First-principles data

orthorhombic Ag4Zr (#71), (001)-oriented surface, 7.3 Å film / r²SCAN / avg. NN distance r_NN: 2.856 Å / distance between the top and bottom atomic planes of the slab: 5.710 Å / shortest nearest-neighbor distance: 2.855 Å
tetragonal InRh2Ta2 (#139), (101)-oriented surface, 9.3 Å film / r²SCAN / avg. NN distance r_NN: 2.648 Å / distance between the top and bottom atomic planes of the slab: 8.376 Å / shortest nearest-neighbor distance: 2.557 Å
monoclinic ordered Rb0.4Na0.6Br (#12), (010)-oriented surface, 8.9 Å film / HSE06 / avg. NN distance r_NN: 2.921 Å / distance between the top and bottom atomic planes of the slab: 6.958 Å / shortest nearest-neighbor distance: 2.724 Å
NaCaP (F-43m), (110) surface, 4.7 Å film / HSE06 / avg. NN distance r_NN: 2.813 Å / distance between the top and bottom atomic planes of the slab: 2.875 Å / shortest nearest-neighbor distance: 2.744 Å
trigonal HfN4NbTa2 (#156), (11-20)-oriented surface, 4.5 Å film / r²SCAN / avg. NN distance r_NN: 2.030 Å / distance between the top and bottom atomic planes of the slab: 2.996 Å / shortest nearest-neighbor distance: 1.963 Å
tetragonal AlMgPt2 (#139), (100)-oriented surface, 10.2 Å film / r²SCAN / avg. NN distance r_NN: 2.642 Å / distance between the top and bottom atomic planes of the slab: 8.764 Å / shortest nearest-neighbor distance: 2.557 Å
hexagonal AuBi (#194), (10-10)-oriented surface, 4.0 Å film / r²SCAN / avg. NN distance r_NN: 2.831 Å / distance between the top and bottom atomic planes of the slab: 1.998 Å / shortest nearest-neighbor distance: 2.790 Å
trigonal Al2Mg3Pd4 (#164), (11-20)-oriented surface, 8.7 Å film / r²SCAN / avg. NN distance r_NN: 2.593 Å / distance between the top and bottom atomic planes of the slab: 7.240 Å / shortest nearest-neighbor distance: 2.519 Å